DFT results

At the PBEsol+SOC level, the (110) WCo3Al2 surface in P4/mmm (film 3.9 angstroms in thickness) (remark: doubtful: it includes the strain energy of another functional's geometry) shows a γ_surf of 2.74 J/m2.
At the PBEsol level, a (100) slab of HgTlCl (around 9 Å in thickness, indices relative to the ordered structure's axes, outermost Cl exchanged for F) shows an ionisation energy of 4.77 eV.
At the rev-vdW-DF2 level, a P atom occupying a Ge lattice site (site 1 of 5) in ordered Sn0.5Si3Ge2.5C in P1 (1 in every 10 substituted) shows a density of states N(E) averaged over approximately EF ± 0.4 eV of 0.147 states/eV per atom.
According to rev-vdW-DF2, the (100) SrPtZn surface in P4/nmm (film 4.3 angstroms in thickness) (remark: doubtful) has a vacuum work function of 2.85 eV.
According to r2SCAN, the (11-20) TaNbC surface in P3m1 (film 7.8 angstroms in thickness) has a vacuum work function of 3.46 eV.
According to r2SCAN, a neutral Au-on-Ag antisite in Au3Ag2Bi3 in P63/mcm (32-atom cell) has a density of states N(E) averaged over approximately EF ± 0.4 eV of 0.373 states/eV per atom.
According to r2SCAN, ordered HfTa0.5Nb0.5CrN3 in C2 (remark: doubtful) has a formation energy per atom of -1.24 eV atom⁻¹.
According to MS-PBEl, a neutral In vacancy (site 5 of 7) in In7P3As3Sb in Imm2 (28-atom cell) has a calculated largest energy gap near the Fermi level of 0.217 eV and a calculated highest occupied to lowest unoccupied eigenvalue gap of 0.000 eV.